Calculated properties

With PET-OMat-S (machine-learned potential), we obtain for Ni<sub>8</sub>InAu<sub>3</sub>Zn<sub>4</sub> in Immm, orthorhombic (remark: doubtful: the cell and its end members may not have kept one structure) an excess enthalpy over a mechanical mixture of I4/mmm Ni<sub>2</sub>AuZn and I4/mmm Ni<sub>2</sub>InZn of -8.086 meV atom⁻¹.